Calculated properties

* monoclinic K$_{2}$CdThTe$_{3}$S [Pm, no. 6]: HSE06 (remark: doubtful: it includes the strain energy of another functional's geometry) E$_{form}$ -1.2 eV per atom
* cubic distrontium silicide [Fm$\bar{3}$m, no. 225], +1.6% biaxial strain in the (001) plane, other dimensions held: r2SCAN E$_{strained}$ − E$_{unstrained}$ 4.393 meV atom⁻¹, average in-plane normal stress (+ tensile, − compressive) 1.235 GPa
* orthorhombic Mg$_{2}$ZnCdPt$_{2}$O$_{8}$ [Imm2, no. 44], -0.5% uniaxial strain along [010]: r2SCAN mean atomic volume 12 Å³/atom
* orthorhombic CaCuC$_{2}$ [Amm2, no. 38]: vdW-DF3-opt1 calculated bandgap energy 0.0 eV
* rhombohedral MgHg$_{6}$Te$_{7}$ [R3m, no. 160]: LDA calculated bandgap energy 0.0 eV
* hexagonal Ta$_{2}$GeB [P6$_{3}$/mmc, no. 194]: PET-OMat-S (machine-learned potential) lowest optical phonon frequency at Γ (imaginary shown as negative) 73.30 cm^-1
* MgCd3SeTe3 [Pmm2]: MS-PBEl calculated lowest direct band-gap energy E$_{dir}$ 1.141 eV
* V3S5Se [Cm]: r²SCAN+rVV10 E$_{form}$ -1.0 eV per atom
* tetragonal Sr$_{2}$Li$_{3}$Al$_{4}$Si [P$\bar{4}$m2, no. 115], on the lattice of Sr2Zn3Al4Si: LDA density of states N(E) averaged over approximately E$_{F}$ ± 0.2 eV 0.453 states/eV per atom
* monoclinic SnSeS$_{4}$ [P2/m, no. 10], at 2 GPa: HSE06 calculated bandgap energy 1.5 eV
* cubic Mn$_{3}$Pb [Fm$\bar{3}$m, no. 225], on the lattice of Mn3Ge: PBEsol (remark: doubtful; without LO-TO splitting) highest-frequency Γ mode without LO–TO splitting 328 cm^-1
* tetragonal Nb$_{5}$Mo [P4/mmm, no. 123]: r2SCAN density of states N(E) averaged over approximately E$_{F}$ ± 0.2 eV 1.134 states/eV per atom, intraband plasma frequency ω$_{p}$ (isotropic average) 7.560 eV, ω$_{p}$ (basal plane) 7.935 eV, Drude plasma frequency for light polarized along c 6.746 eV, direction-averaged ρλ 5.508 10⁻¹⁶ Ω m², (ρλ)_ab 4.963 10⁻¹⁶ Ω m²
* tetragonal YScTi [I4mm, no. 107], on the lattice of YScZr: rVV10 density of states N(E) averaged over approximately E$_{F}$ ± 0.2 eV 1.832 states/eV per atom, mean magnitude of the group velocity on the Fermi surface 1.920 10⁵ m/s
* cubic TiPtSi [F$\bar{4}$3m, no. 216], +3% biaxial strain in the (110) plane: LDA E$_{strained}$ − E$_{unstrained}$ 26.08 meV atom⁻¹, average in-plane normal stress (+ tensile, − compressive) 8.443 GPa
* rhombohedral titanium(IV) nitride (Ti$_{3}$N$_{4}$) [R$\bar{3}$m, no. 166]: PBEsol mean atomic volume 10 Å³/atom
* SnZn4Te5 [P3m1]: MACE-MPA-0 (machine-learned potential) mean atomic volume 33 Å³/atom